First-principles data

low-density non-crystalline InGaZnO4 (mass density 5.24 g/cm³), In atom (bonded to 5 O; 3.21 Å from the defect) at an O vacancy holding one H (charge +1; as H on metal; the missing O was bonded to 2 In and 1 Ga; nearest metals In at 2.0 Å, Ga at 2.0 Å, In at 2.1 Å, Ga at 3.0 Å and In at 3.5 Å)
functional: DFT (r2SCAN)
remark: not checked against measurements; a learned potential made the glass; without the cell's charged background, about 0.2 eV higher per unit of positive charge; with the core hole its sign may differ
In 1s XPS binding energy shift (initial-state approximation) referenced to the mean of all In sites in the defect-free film: 0.38 eV
In 1s BE shift (initial state only, same atom, defective minus pristine): 0.04 eV

amorphous indium gallium zinc oxide with an atomic ratio of In:Ga:Zn = 4:2:3, In atom (with a share of the trapped electrons; neighbours O at 2.13, 2.15, 2.16 and 2.37 Å; nearest metal Zn at 2.78 Å; 2.76 Å from the defect) at an O vacancy holding one H (charge -1; as H on metal; the missing O was bonded to 2 In and 2 Zn; nearest metals In at 2.1 Å, Zn at 2.2 Å, Zn at 2.3 Å, In at 2.4 Å and In at 2.8 Å)
functional: DFT (r2SCAN)
remark: not checked against measurements; a learned potential made the glass; it may ionize in a larger cell; metals trap two of the electrons, and in HSE06 such forms are almost never as stable as charge +1; without the cell's charged background, about 0.2 eV higher per unit of positive charge; with the core hole its sign may differ
In 1s XPS binding energy shift (initial-state approximation) referenced to the mean of all In sites in the defect-free film: -0.27 eV
In 1s BE shift (initial state only, same atom, defective minus pristine): 0.01 eV

amorphous indium gallium zinc oxide with an atomic ratio of In:Ga:Zn = 3:1:2, In atom (bonded to 5 O; 2.97 Å from the defect) at interstitial H (charge -1; as H on metal; nearest metals Zn at 1.7 Å, Zn at 1.7 Å, In at 3.0 Å, In at 3.2 Å and Ga at 3.3 Å)
functional: DFT (r2SCAN)
remark: not checked against measurements; a learned potential made the glass; the structure isn't a minimum in HSE06; usually not the lowest form at this charge; includes a lasting rearrangement of the glass; without the cell's charged background, about 0.2 eV higher per unit of positive charge; with the core hole its sign may differ
In 1s XPS binding energy shift (initial-state approximation) referenced to the mean of all In sites in the defect-free film: 0.14 eV
In 1s BE shift (initial state only, same atom, defective minus pristine): 0.00 eV

amorphous indium gallium zinc oxide with an atomic ratio of In:Ga:Zn = 10:1:1, In atom (neighbours O at 2.04, 2.07, 2.10 and 2.31 Å; H at 1.89 Å; nearest metal In at 3.19 Å; 1.89 Å from the defect) at an O vacancy holding two H (charge 0; as two H on metals; the missing O was bonded to 2 In, 1 Ga and 1 Zn; nearest metals Ga at 2.2 Å, Zn at 2.2 Å, In at 2.2 Å, In at 2.3 Å and In at 3.6 Å)
functional: DFT (r2SCAN)
remark: not checked against measurements; a learned potential made the glass; with the core hole its sign may differ
In 1s XPS binding energy shift (initial-state approximation) referenced to the mean of all In sites in the defect-free film: -0.04 eV
In 1s BE shift (initial state only, same atom, defective minus pristine): 0.14 eV

amorphous indium gallium zinc oxide with an atomic ratio of In:Ga:Zn = 2:1:2, In atom (bonded to 6 O; 3.56 Å from the defect) at an O vacancy holding one H (charge +1; as H on metal; the missing O was bonded to 1 In, 1 Ga and 2 Zn; nearest metals Zn at 2.0 Å, Zn at 2.0 Å, Ga at 2.2 Å, In at 2.9 Å and Zn at 3.1 Å)
functional: DFT (r2SCAN)
remark: not checked against measurements; a learned potential made the glass; includes a lasting rearrangement of the glass; without the cell's charged background, about 0.2 eV higher per unit of positive charge; with the core hole its sign may differ
In 1s XPS binding energy shift (initial-state approximation) referenced to the mean of all In sites in the defect-free film: 0.26 eV
In 1s BE shift (initial state only, same atom, defective minus pristine): 0.29 eV

a-InZnO (In:Zn = 2:1), In atom (bonded to 6 O; to 5 O without the defect; 2.10 Å from the defect) at an O vacancy (charge +2; the missing O was bonded to 3 In and 1 Zn; nearest metals Zn at 1.9 Å, In at 2.1 Å, In at 2.4 Å, In at 2.9 Å and In at 3.3 Å)
functional: DFT (r2SCAN)
remark: not checked against measurements; a learned potential made the glass; includes a lasting rearrangement of the glass; without the cell's charged background, about 0.2 eV higher per unit of positive charge; with the core hole its sign may differ
In 1s XPS binding energy shift (initial-state approximation) referenced to the mean of all In sites in the defect-free film: 0.12 eV
In 1s BE shift (initial state only, same atom, defective minus pristine): 0.20 eV

amorphous In-Ga oxide (In:Ga = 1:2), In atom (bonded to 5 O; 1.91 Å from the defect) at an O vacancy (charge +2; the missing O was bonded to 1 In and 2 Ga; nearest metals In at 1.9 Å, Ga at 2.0 Å, Ga at 2.1 Å, In at 3.3 Å and In at 3.4 Å)
functional: DFT (r2SCAN)
remark: not checked against measurements; a learned potential made the glass; includes a lasting rearrangement of the glass; without the cell's charged background, about 0.2 eV higher per unit of positive charge; with the core hole its sign may differ
In 1s XPS binding energy shift (initial-state approximation) referenced to the mean of all In sites in the defect-free film: 0.35 eV
In 1s BE shift (initial state only, same atom, defective minus pristine): 0.41 eV

a-InZnO (In:Zn = 1:1), In atom (bonded to 6 O; to 5 O without the defect; 2.91 Å from the defect) at interstitial H (charge +1; as a hydroxyl; nearest metals In at 2.5 Å, In at 2.6 Å, In at 2.9 Å, In at 3.2 Å and Zn at 3.2 Å)
functional: DFT (r2SCAN)
remark: not checked against measurements; a learned potential made the glass; includes a lasting rearrangement of the glass; without the cell's charged background, about 0.2 eV higher per unit of positive charge; with the core hole its sign may differ
In 1s XPS binding energy shift (initial-state approximation) referenced to the mean of all In sites in the defect-free film: 0.08 eV
In 1s BE shift (initial state only, same atom, defective minus pristine): 0.16 eV

amorphous In-Ga oxide (In:Ga = 2:1), In atom (neighbours O at 2.15, 2.16, 2.22, 2.33, 2.38 and 2.63 Å; H at 1.82 Å; nearest metal Ga at 3.12 Å; 1.82 Å from the defect) at an O vacancy holding one H (charge +1; as H on metal; the missing O was bonded to 2 In and 1 Ga; nearest metals In at 2.0 Å, In at 2.1 Å, Ga at 2.8 Å, In at 3.1 Å and Ga at 3.2 Å)
functional: DFT (r2SCAN)
remark: not checked against measurements; a learned potential made the glass; includes a lasting rearrangement of the glass; without the cell's charged background, about 0.2 eV higher per unit of positive charge; with the core hole its sign may differ
In 1s XPS binding energy shift (initial-state approximation) referenced to the mean of all In sites in the defect-free film: -0.12 eV
In 1s BE shift (initial state only, same atom, defective minus pristine): 0.25 eV

amorphous In2O3, In atom (bonded to 6 O; 3.60 Å from the defect) at interstitial H (charge -1; as H on metal; nearest metals In at 1.8 Å, In at 1.9 Å, In at 3.2 Å, In at 3.3 Å and In at 3.4 Å)
functional: DFT (r2SCAN)
remark: not checked against measurements; a learned potential made the glass; usually not the lowest form at this charge; includes a lasting rearrangement of the glass; without the cell's charged background, about 0.2 eV higher per unit of positive charge; with the core hole its sign may differ
In 1s XPS binding energy shift (initial-state approximation) referenced to the mean of all In sites in the defect-free film: -0.54 eV
In 1s BE shift (initial state only, same atom, defective minus pristine): -0.42 eV

amorphous indium gallium zinc oxide with an atomic ratio of In:Ga:Zn = 3:2:1, In atom (bonded to 6 O; 2.76 Å from the defect) at interstitial H (charge +1; as a hydroxyl; nearest metals Ga at 2.4 Å, Ga at 2.7 Å, In at 2.8 Å, Ga at 3.1 Å and Ga at 3.4 Å)
functional: DFT (r2SCAN)
remark: not checked against measurements; a learned potential made the glass; without the cell's charged background, about 0.2 eV higher per unit of positive charge; with the core hole its sign may differ
In 1s XPS binding energy shift (initial-state approximation) referenced to the mean of all In sites in the defect-free film: -0.41 eV
In 1s BE shift (initial state only, same atom, defective minus pristine): 0.20 eV

amorphous indium gallium zinc oxide with an atomic ratio of In:Ga:Zn = 1:1:2, In atom (neighbours O at 2.06, 2.10, 2.31 and 2.32 Å; H at 1.72 Å; nearest metal Zn at 3.08 Å; 1.72 Å from the defect) at an O vacancy holding one H (charge +1; as H on metal; the missing O was bonded to 2 In and 2 Zn; nearest metals In at 1.9 Å, Zn at 2.5 Å, In at 2.6 Å, Zn at 3.0 Å and Zn at 3.4 Å)
functional: DFT (r2SCAN)
remark: not checked against measurements; a learned potential made the glass; without the cell's charged background, about 0.2 eV higher per unit of positive charge; with the core hole its sign may differ
In 1s XPS binding energy shift (initial-state approximation) referenced to the mean of all In sites in the defect-free film: 0.40 eV
In 1s BE shift (initial state only, same atom, defective minus pristine): 0.14 eV

amorphous In-Zn oxide (In:Zn = 1:5), In atom (bonded to 5 O; 3.49 Å from the defect) at an O vacancy holding one H (charge -1; as H on metal; the missing O was bonded to 3 In; nearest metals In at 2.1 Å, In at 2.1 Å, In at 2.3 Å, In at 3.5 Å and Zn at 3.5 Å)
functional: DFT (r2SCAN)
remark: not checked against measurements; a learned potential made the glass; it may ionize in a larger cell; metals trap two of the electrons, and in HSE06 such forms are almost never as stable as charge +1; without the cell's charged background, about 0.2 eV higher per unit of positive charge; with the core hole its sign may differ
In 1s XPS binding energy shift (initial-state approximation) referenced to the mean of all In sites in the defect-free film: -0.19 eV
In 1s BE shift (initial state only, same atom, defective minus pristine): -0.10 eV

a-InZnO (In:Zn = 1:2), In atom (bonded to 5 O; 2.62 Å from the defect) at an O vacancy (charge +2; the missing O was bonded to 3 In and 2 Zn; nearest metals Zn at 2.2 Å, In at 2.4 Å, In at 2.4 Å, Zn at 2.4 Å and In at 2.6 Å)
functional: DFT (r2SCAN)
remark: not checked against measurements; a learned potential made the glass; without the cell's charged background, about 0.2 eV higher per unit of positive charge; with the core hole its sign may differ
In 1s XPS binding energy shift (initial-state approximation) referenced to the mean of all In sites in the defect-free film: 0.53 eV
In 1s BE shift (initial state only, same atom, defective minus pristine): 0.30 eV

amorphous indium gallium zinc oxide with an atomic ratio of In:Ga:Zn = 2:2:1, In atom (neighbours O at 2.08, 2.18, 2.19 and 2.22 Å; H at 1.76 Å; nearest metal In at 3.30 Å; 1.76 Å from the defect) at interstitial H (charge -1; as H on metal; nearest metals In at 1.8 Å, In at 2.0 Å, Ga at 2.8 Å, In at 3.1 Å and Zn at 3.2 Å)
functional: DFT (r2SCAN)
remark: not checked against measurements; a learned potential made the glass; usually not the lowest form at this charge; without the cell's charged background, about 0.2 eV higher per unit of positive charge; with the core hole its sign may differ
In 1s XPS binding energy shift (initial-state approximation) referenced to the mean of all In sites in the defect-free film: 0.21 eV
In 1s BE shift (initial state only, same atom, defective minus pristine): -0.19 eV

amorphous indium gallium zinc oxide with an atomic ratio of In:Ga:Zn = 1:1:4, In atom (bonded to 4 O; to 5 O without the defect; 2.41 Å from the defect) at an O vacancy (charge 0; the missing O was bonded to 1 In, 1 Ga and 2 Zn; nearest metals Ga at 1.6 Å, Zn at 1.7 Å, In at 2.4 Å, Zn at 2.6 Å and Zn at 3.3 Å)
functional: DFT (r2SCAN)
remark: not checked against measurements; a learned potential made the glass; with the core hole its sign may differ
In 1s XPS binding energy shift (initial-state approximation) referenced to the mean of all In sites in the defect-free film: 0.07 eV
In 1s BE shift (initial state only, same atom, defective minus pristine): 0.31 eV

a-InGaO (In:Ga = 3:1), In atom (bonded to 5 O; 2.81 Å from the defect) at interstitial H (charge +1; as a hydroxyl; nearest metals In at 2.5 Å, In at 2.6 Å, In at 2.8 Å, In at 2.9 Å and In at 2.9 Å)
functional: DFT (r2SCAN)
remark: not checked against measurements; a learned potential made the glass; without the cell's charged background, about 0.2 eV higher per unit of positive charge; with the core hole its sign may differ
In 1s XPS binding energy shift (initial-state approximation) referenced to the mean of all In sites in the defect-free film: 0.09 eV
In 1s BE shift (initial state only, same atom, defective minus pristine): 0.04 eV

a-InZnO (In:Zn = 1:3), In atom (neighbours O at 2.11, 2.14, 2.15, 2.19 and 2.23 Å; nearest metal Zn at 3.05 Å; 1.65 Å from the defect) at an O vacancy (charge +2; the missing O was bonded to 2 In and 2 Zn; nearest metals In at 1.6 Å, Zn at 2.8 Å, In at 2.8 Å, Zn at 3.2 Å and Zn at 3.2 Å)
functional: DFT (r2SCAN)
remark: not checked against measurements; a learned potential made the glass; includes a lasting rearrangement of the glass; without the cell's charged background, about 0.2 eV higher per unit of positive charge; with the core hole its sign may differ
In 1s XPS binding energy shift (initial-state approximation) referenced to the mean of all In sites in the defect-free film: 0.66 eV
In 1s BE shift (initial state only, same atom, defective minus pristine): 0.58 eV

amorphous indium gallium zinc oxide with an atomic ratio of In:Ga:Zn = 5:1:6, In atom (bonded to 4 O and 1 H; to 5 O without the defect; 2.17 Å from the defect) at interstitial H (charge -1; as H on metal; nearest metals In at 2.1 Å, In at 2.2 Å, In at 2.2 Å, In at 2.9 Å and Zn at 2.9 Å)
functional: DFT (r2SCAN)
remark: not checked against measurements; a learned potential made the glass; usually not the lowest form at this charge; without the cell's charged background, about 0.2 eV higher per unit of positive charge; with the core hole its sign may differ
In 1s XPS binding energy shift (initial-state approximation) referenced to the mean of all In sites in the defect-free film: 0.13 eV
In 1s BE shift (initial state only, same atom, defective minus pristine): 0.17 eV

amorphous indium gallium zinc oxide with an atomic ratio of In:Ga:Zn = 4:1:1, In atom (bonded to 5 O; 3.74 Å from the defect) at an O vacancy (charge 0; the missing O was bonded to 3 In; nearest metals In at 1.5 Å, In at 1.9 Å, In at 2.9 Å, In at 3.5 Å and In at 3.7 Å)
functional: DFT (r2SCAN)
remark: not checked against measurements; a learned potential made the glass; the structure isn't a minimum in HSE06; with the core hole its sign may differ
In 1s XPS binding energy shift (initial-state approximation) referenced to the mean of all In sites in the defect-free film: -0.41 eV
In 1s BE shift (initial state only, same atom, defective minus pristine): -0.04 eV

amorphous indium gallium zinc oxide with an atomic ratio of In:Ga:Zn = 2:1:1, In atom (bonded to 6 O; 3.98 Å from the defect) at interstitial H (charge +1; as a hydroxyl; nearest metals Zn at 2.3 Å, Ga at 2.4 Å, Zn at 2.9 Å, Zn at 3.0 Å and In at 3.0 Å)
functional: DFT (r2SCAN)
remark: not checked against measurements; a learned potential made the glass; the structure isn't a minimum in HSE06; without the cell's charged background, about 0.2 eV higher per unit of positive charge; with the core hole its sign may differ
In 1s XPS binding energy shift (initial-state approximation) referenced to the mean of all In sites in the defect-free film: 0.07 eV
In 1s BE shift (initial state only, same atom, defective minus pristine): -0.05 eV

amorphous indium gallium zinc oxide with an atomic ratio of In:Ga:Zn = 5:1:3, In atom (bonded to 6 O; to 5 O without the defect; 3.82 Å from the defect) at interstitial H (charge -1; as H on metal; nearest metals In at 1.9 Å, In at 2.1 Å, Ga at 2.2 Å, Zn at 3.0 Å and Zn at 3.1 Å)
functional: DFT (r2SCAN)
remark: not checked against measurements; a learned potential made the glass; usually not the lowest form at this charge; without the cell's charged background, about 0.2 eV higher per unit of positive charge; with the core hole its sign may differ
In 1s XPS binding energy shift (initial-state approximation) referenced to the mean of all In sites in the defect-free film: 0.03 eV
In 1s BE shift (initial state only, same atom, defective minus pristine): -0.03 eV

amorphous indium gallium zinc oxide with an atomic ratio of In:Ga:Zn = 1:2:1, In atom (bonded to 5 O; 3.07 Å from the defect) at interstitial H (charge +1; as a hydroxyl; nearest metals Ga at 2.4 Å, Ga at 2.4 Å, Zn at 2.4 Å, Ga at 2.7 Å and Zn at 2.9 Å)
functional: DFT (r2SCAN)
remark: not checked against measurements; a learned potential made the glass; without the cell's charged background, about 0.2 eV higher per unit of positive charge; with the core hole its sign may differ
In 1s XPS binding energy shift (initial-state approximation) referenced to the mean of all In sites in the defect-free film: -0.20 eV
In 1s BE shift (initial state only, same atom, defective minus pristine): 0.19 eV

amorphous indium gallium zinc oxide with an atomic ratio of In:Ga:Zn = 2:3:1, In atom (bonded to 6 O; to 5 O without the defect; 2.89 Å from the defect) at interstitial H (charge -1; as a hydroxyl; nearest metals Ga at 2.5 Å, Ga at 2.6 Å, Ga at 2.6 Å, In at 2.9 Å and In at 2.9 Å)
functional: DFT (r2SCAN)
remark: not checked against measurements; a learned potential made the glass; it may ionize in a larger cell; metals trap two of the electrons, and in HSE06 such forms are almost never as stable as charge +1; without the cell's charged background, about 0.2 eV higher per unit of positive charge; with the core hole its sign may differ
In 1s XPS binding energy shift (initial-state approximation) referenced to the mean of all In sites in the defect-free film: 0.29 eV
In 1s BE shift (initial state only, same atom, defective minus pristine): 0.11 eV

amorphous In-Ga oxide (In:Ga = 1:1), In atom (bonded to 7 O; to 6 O without the defect; 3.21 Å from the defect) at interstitial H (charge +1; as a hydroxyl; nearest metals Ga at 2.4 Å, In at 2.7 Å, Ga at 3.0 Å, Ga at 3.0 Å and In at 3.1 Å)
functional: DFT (r2SCAN)
remark: not checked against measurements; a learned potential made the glass; without the cell's charged background, about 0.2 eV higher per unit of positive charge; with the core hole its sign may differ
In 1s XPS binding energy shift (initial-state approximation) referenced to the mean of all In sites in the defect-free film: 0.29 eV
In 1s BE shift (initial state only, same atom, defective minus pristine): 0.25 eV

amorphous In-Ga-Zn oxide (In:Ga:Zn = 3:1:1), In atom (with a share of the trapped electrons; neighbours O at 2.11, 2.24, 2.27 and 2.31 Å; nearest metal In at 2.85 Å; 1.9 Å from the defect) at an O vacancy (charge 0; the missing O was bonded to 4 In; nearest metals In at 1.9 Å, In at 2.0 Å, In at 2.6 Å, In at 2.6 Å and In at 3.6 Å)
functional: DFT (r2SCAN)
remark: not checked against measurements; a learned potential made the glass; with the core hole its sign may differ
In 1s XPS binding energy shift (initial-state approximation) referenced to the mean of all In sites in the defect-free film: 0.52 eV
In 1s BE shift (initial state only, same atom, defective minus pristine): 0.41 eV

amorphous indium gallium zinc oxide with an atomic ratio of In:Ga:Zn = 1:3:6, In atom (bonded to 6 O; to 5 O without the defect; 3.82 Å from the defect) at an O vacancy (charge 0; the missing O was bonded to 1 Ga and 3 Zn; nearest metals Zn at 1.4 Å, Zn at 1.6 Å, Zn at 2.0 Å, Ga at 2.5 Å and Zn at 2.9 Å)
functional: DFT (r2SCAN)
remark: not checked against measurements; a learned potential made the glass; with the core hole its sign may differ
In 1s XPS binding energy shift (initial-state approximation) referenced to the mean of all In sites in the defect-free film: -0.44 eV
In 1s BE shift (initial state only, same atom, defective minus pristine): -0.14 eV